Computed values

Crystal, Space group, System, Functional, Result
Cs₂NiVBr₆, Fm3̄m, -, r2SCAN+U+rVV10, minimum splitting between the top two valence bands near the VBM 0.00 eV; minimum eigenvalue of the hole effective-mass tensor 3.47 m₀; hole effective mass in the heaviest direction 3.47 m₀; splitting between the top two valence bands at the VBM 0.00 eV
Rb₂SnAs₂, Ibam, temperature: 300, "Boltzmann equation in PET-OMAD, on a structure that the potential relaxed and DFT didn't", "Tr(κ_L)/3 at room temperature (BTE, ML interatomic potential) 0.60 W/m·K; BTE-calculated κ_latt in the direction of easiest heat flow at room temperature (ML interatomic potential) 0.93 W/m·K; MLIP-BTE phonon thermal conductivity at room temperature, minimised over all directions 0.43 W/m·K; κ_ph anisotropy ratio (max/min, 300 K, MLFF + BTE) 2.17; κ_L,avg (300 K, isotopically pure, BTE, MLIP) 0.60 W/m·K; average phonon linewidth as a percentage of frequency at room temperature from a BTE calculation with a machine learning potential (MLP) 5.3 %"
Ba₂NbSbO₆, R3, -, r²SCAN, hole effective mass in the heaviest direction 0.95 m₀; splitting between the top two valence bands at the VBM 2.05 eV; smallest vertical gap to the next band up among states near the conduction band edge 0.29 eV; minimum splitting between the top two valence bands near the VBM 1.78 eV
zinc orthosilicate, I4̄2d, -, "r2SCAN, averaged at 300 K", mean hole effective mass m_h* 5.18 m₀